{"formula": "BaSr2AlO", "sg": "P4/mmm", "xc": "r2SCAN+rVV10", "magnitude of CQ(Sr) [MHz]": 74.0, "max. NQR freq. (Sr) [MHz]": 12.3, "aluminum electric field gradient (Vzz) [×10²¹ V/m²]": 1.31, "EFG asymmetry parameter η at the Al site": 0.93, "magnitude of CQ(Al) [MHz]": 4.65, "max. NQR freq. (Al) [MHz]": 1.24}